Fe₇GaAl₄ (P-3m1); HISS; theoretical VBM–CBM gap: 0.0 eV
Ca₃MgCuSe₅ (Imm2); PET-MAD-S 1.6 (machine-learned potential); atomic volume: 23 Å^3/atom
RbKMgSnTe₄ (I222); LDA; me*: 0.31 m0
Ca2Au2Al (C2/c); HSE06 (remark: doubtful: it includes the strain energy of another functional's geometry); heat of formation: -0.7 eV atom⁻¹
Nb6PtAg (Pm-3), Cu substituting for Pt, 1 in 4; r2SCAN; density of states N(E) averaged over approximately EF ± 0.4 eV: 1.008 states/eV per atom
La3AuS6 (P-1), (110) surface, 3.6 Å film; HSE06; theoretical VBM–CBM gap: 1.9 eV
CsICl6 (R-3m), neutral I vacancy, 32-atom cell; r2SCAN (remark: doubtful: the cell's symmetry or starting geometry may have kept it from a lower structure); average nearest-neighbor outward relaxation at the defect site: -0.241 Å; largest displacement of a host atom: 0.787 Å
SnGe₄Se₄Te (R3m), (11-20) slab, film 8.0 angstroms in thickness; r2SCAN; E_vac − E_CBM: 4.0 eV
Ta2NbMoSe8 (P-6m2), neutral Mo-on-Ta antisite, 36-atom cell, from the pure elements; rev-vdW-DF2 (remark: doubtful: it includes the strain energy of another functional's geometry); defect formation energy: 0.5 eV
La2NiSn4 (Amm2), (010) surface, 11.3 Å film; HSE06; theoretical VBM–CBM gap: 0.0 eV
Pt₂CoPdNi₄Si₄ (I4mm); PET-OMat-S (machine-learned potential); atomic volume: 13 Å^3/atom
Rb₂NaMnH₆ (P-3m1), neutral vacant Mn site (VMn), supercell of 60 atoms; HSE06; theoretical HOMO-LUMO gap: 1.477 eV; net spin magnetization integrated over the cell: 13 Bohr magnetons